Formula & System & Theory & Minimum Pt–Si interatomic distance in charge state +1 [Å] & Minimum Pt–Si interatomic distance in charge state 0 [Å] & Minimum Pt–Si interatomic distance in charge state -1 [Å] & Minimum Pt–Si interatomic distance in charge state -2 [Å] \\
\hline
B20 ruthenium monosilicide & Pt_i & DD-RSH-CAM & 2.17 & 2.17 & 2.17 & 2.17 \\